DFT results

crystal, space group, case, method, remark, result
tetragonal Mg₅Pd, P4/mmm, -, r2SCAN+SOC, -, density of states within about 0.4 eV of the Fermi energy 0.336 states/eV per atom
orthorhombic SrPdCuAsSb, Cmme, -, LDA, -, density of states within about 0.4 eV of the Fermi energy 0.433 states/eV per atom
tetragonal Fe₂ZnAl, P4/mmm, "silicon atom occupying an aluminum lattice site (SiAl), 1 in every 8 substituted", HSE06, -, density of states within about 0.4 eV of the Fermi energy 0.322 states/eV per atom; degree of spin polarisation around E_F -37.45 %; total spin moment per cell 43.59 Bohr magnetons; max. atomic spin moment m_s 2.968 Bohr magnetons
RbMoBr6, R-3m, -, BEEF-vdW, -, density of states within about 0.4 eV of the Fermi energy 0.492 states/eV per atom; degree of spin polarisation around E_F 87.08 %; max. atomic spin moment m_s 0.950 Bohr magnetons
WC-type molybdenum mononitride, P6̄m2, "antimony atom occupying a molybdenum lattice site (SbMo), 12.5% Sb substitution", LDA, -, density of states within about 0.4 eV of the Fermi energy 0.496 states/eV per atom
hexagonal Ca₂Mg₃Ag, P6₃/mmc, "mercury atom occupying a silver lattice site (HgAg), 1 in every 6 substituted", LDA, -, density of states within about 0.4 eV of the Fermi energy 0.617 states/eV per atom
orthorhombic BaRh₃Ge₂, Imma, -, r2SCAN, -, density of states within about 0.4 eV of the Fermi energy 0.389 states/eV per atom
tetragonal Hf₂MnIr, P4/mmm, -, HISS, -, density of states within about 0.4 eV of the Fermi energy 0.153 states/eV per atom
tetragonal Sr₂Zn₃Ga₄Ge, P4̄m2, "neutral germanium-on-gallium antisite defect (GeGa) (site 3 of 3), periodic cell with 30 atoms", r2SCAN, -, density of states within about 0.4 eV of the Fermi energy 0.302 states/eV per atom
rhombohedral ScZrP₂, R3̄m, "neutral interstitial nitrogen atom (Nᵢ), periodic cell with 52 atoms", optB88-vdW, -, density of states within about 0.4 eV of the Fermi energy 0.339 states/eV per atom
hexagonal Ti₄C₂AsSe, P6̄m2, "neutral titanium interstitial (Tiᵢ), periodic cell with 32 atoms", r2SCAN, -, density of states within about 0.4 eV of the Fermi energy 0.372 states/eV per atom
tetragonal Zr₂PdAl, P4/mmm, -, HISS, -, density of states within about 0.4 eV of the Fermi energy 0.610 states/eV per atom
cubic Ni₃AuC, Pm3̄m, "neutral nickel-on-gold antisite defect (NiAu), periodic cell with 35 atoms", GAM, -, density of states within about 0.4 eV of the Fermi energy 0.895 states/eV per atom; degree of spin polarisation around E_F -17.40 %; total spin moment per cell 2.896 Bohr magnetons; max. atomic spin moment m_s 0.840 Bohr magnetons
monoclinic Ba₂AlTe₄, P2₁/m, "neutral aluminum vacancy (VAl), periodic cell with 28 atoms", HISS, doubtful, density of states within about 0.4 eV of the Fermi energy 0.487 states/eV per atom
tetragonal TiV₂Pt₉, P4/mmm, "zirconium atom occupying a vanadium lattice site (Zr(V)), 1 in every 8 substituted", r2SCAN, -, density of states within about 0.4 eV of the Fermi energy 0.660 states/eV per atom; degree of spin polarisation around E_F 47.70 %; total spin moment per cell 10.74 Bohr magnetons; max. atomic spin moment m_s 1.870 Bohr magnetons
BaPtIrGe2, I-4m2, "neutral Pt-on-Ir antisite, 25-atom cell", r2SCAN, -, density of states within about 0.4 eV of the Fermi energy 0.447 states/eV per atom
cubic Sr₃Pt₄Zn₄, I4̄3m, -, HSE06, -, density of states within about 0.4 eV of the Fermi energy 0.325 states/eV per atom; isotropic shear modulus μ (Hill approximation) 20.69 GPa; modulus of elasticity (Hill average) 56.49 GPa; elastic stiffness coefficient c11 111.8 GPa; elastic stiffness coefficient c12 48.81 GPa; elastic stiffness coefficient c44 15.51 GPa
orthorhombic La₂Cu₂O₅, Pbam, "indium atom occupying a copper lattice site (InCu), 1 in every 8 substituted", r2SCAN, -, density of states within about 0.4 eV of the Fermi energy 0.209 states/eV per atom
tetragonal PuRu₂Si₂, I4/mmm, "indium atom occupying a silicon lattice site (InSi), 1 in every 10 substituted", LDA, -, density of states within about 0.4 eV of the Fermi energy 1.781 states/eV per atom; degree of spin polarisation around E_F 69.33 %; total spin moment per cell 25.05 Bohr magnetons; max. atomic spin moment m_s 4.736 Bohr magnetons
tetragonal Ca₂Co₄Ge₃P, P4mm, "neutral germanium-on-phosphorus antisite defect (GeP), periodic cell with 40 atoms", r2SCAN, -, density of states within about 0.4 eV of the Fermi energy 0.496 states/eV per atom; degree of spin polarisation around E_F 14.29 %; total spin moment per cell 2.917 Bohr magnetons; max. atomic spin moment m_s 0.482 Bohr magnetons
ZrTa3C4, R-3m, "neutral Ta vacancy (site 2 of 2), 32-atom cell", SCAN+rVV10, -, density of states within about 0.4 eV of the Fermi energy 0.238 states/eV per atom
Ta₂GaC MAX phase, -, "lead atom occupying a gallium lattice site (PbGa), 1 in every 8 substituted", LDA, -, density of states within about 0.4 eV of the Fermi energy 0.386 states/eV per atom
tetragonal ordered W₂.₅Mo₀.₅Al, P4̄m2, "neutral molybdenum vacancy (VMo), periodic cell with 32 atoms", PBEsol, -, density of states within about 0.4 eV of the Fermi energy 0.470 states/eV per atom
TaIr, P4/mmm, -, HSE06, -, density of states within about 0.4 eV of the Fermi energy 0.608 states/eV per atom
tetragonal Y₃Ni₂Zn, P4/mmm, "neutral interstitial hydrogen atom (Hᵢ), periodic cell with 24 atoms", HSE06, -, density of states within about 0.4 eV of the Fermi energy 0.489 states/eV per atom
tetragonal MoNi₈, I4/mmm, "neutral molybdenum-on-nickel antisite defect (MoNi) (next to 2 Mo and 10 Ni), periodic cell with 27 atoms", GAM, -, density of states within about 0.4 eV of the Fermi energy 1.210 states/eV per atom
monoclinic Ti₃Ir₂CoInGaAl, Pm, -, r2SCAN, -, density of states within about 0.4 eV of the Fermi energy 0.461 states/eV per atom; degree of spin polarisation around E_F 7.93 %; max. atomic spin moment m_s 0.652 Bohr magnetons
tetragonal La₂InGe₂, P4/mbm, -, r2SCAN, -, density of states within about 0.4 eV of the Fermi energy 0.436 states/eV per atom
Fr2KCdF6, I4/m, "Br substituting for F (site 1 of 2), 1 in 18", HISS, "doubtful: the average over energy may be far from the value at the Fermi level itself, and can even change the other way", density of states within about 0.4 eV of the Fermi energy 0.482 states/eV per atom
L12 Ag₃In, -, "copper atom occupying an indium lattice site (CuIn), 1 in every 8 substituted", PBEsol, -, density of states within about 0.4 eV of the Fermi energy 0.296 states/eV per atom
orthorhombic Rh₃Zn₂Al, Cmmm, "neutral aluminum vacancy (VAl), periodic cell with 36 atoms", PBEsol, -, density of states within about 0.4 eV of the Fermi energy 0.655 states/eV per atom
L12 VCo₃, -, "ruthenium atom occupying a vanadium lattice site (Ru(V)), 1 in every 8 substituted", r2SCAN+SOC, -, density of states within about 0.4 eV of the Fermi energy 0.957 states/eV per atom